DFT results

With MACE-MPA-0 (machine-learned potential), we obtain for SiGe (P63/mmc) a mean atomic volume of 18.4 Å³/atom.
With DFT-LDA, we obtain for a sheet of ReMoS2Se2 (+0.5% biaxial strain in its plane) (remark: doubtful) a work function of 4.45 eV.